First-principles data

Ti4N4SO [Cm] / AM05 (remark: doubtful: it includes the strain energy of another functional's geometry) / energy of mixing from Ti2N2O and Ti2N2S in the Cmc21 structure: 4.832 meV/atom